Simulation summary

[rev-vdW-DF2] MoRu9 in P-6m2, No. 187: density of states within about 0.2 eV of the Fermi energy = 0.869 states/eV per atom
[PET-OMAD-S+D3(BJ) (machine-learned potential)] wurtzite magnesium telluride, ε_biax = +3% in the (10-10) plane: E(ε) − E(0) = 8.987 meV per atom, average of the two in-plane principal stresses (tension taken as positive) = 1.539 GPa
[LDA] ZnGeN2 in P-6m2 (remark: doubtful: it relaxed to a cell whose proportions differ from the given one's by over 8%): lowest zone-centre optic mode frequency (negative when imaginary) = -306.6 cm^-1
[PET-OMat-S+D3(BJ) (machine-learned potential)] AlBNAs in P-6m2, No. 187: volume per atom = 16.8 Å³/atom
[GGA-PBEsol] ZrWN2 in Imm2, No. 44 (remark: doubtful): density of states within about 0.2 eV of the Fermi energy = 0.044 states/eV per atom
[PET-OMat-S (machine-learned potential)] hexagonal close-packed lanthanum, ε_biax = +0.8% in the (0001) plane: E(ε) − E(0) = 0.526 meV per atom, average of the two in-plane principal stresses (tension taken as positive) = 0.272 GPa
[SCAN] Ga3BAs4 in R3m, on the lattice of Ga3BP4: calculated direct band gap = 0.331 eV
[WC] sodium germanate in Cmc21, No. 36, ε_biax = +3% in the (001) plane: direction-averaged hole mass mh (harmonic mean) = 3.158 m₀
[GGA-PBE] AgBiGe2P4 in I-4, No. 82: density of states within about 0.2 eV of the Fermi energy = 0.135 states/eV per atom
[MACE-MPA-0 (machine-learned potential)] TiWAgCu2 in I4mm, No. 107: volume per atom = 14.9 Å³/atom
[GGA-PBEsol] Ge3SiO8 in R-3: mass density = 6.190 g/cm³, mean distance to the closest neighbouring atom = 1.848 angstrom, lattice parameter along the a axis = 6.523 angstrom, c lattice constant = 8.167 angstrom, mean distance d_avg of the 6 nearest atoms from the Ge site = 1.927 angstrom
[HSE06@PBE] Mg2ZnO3 in Immm: calculated band gap = 4.50 eV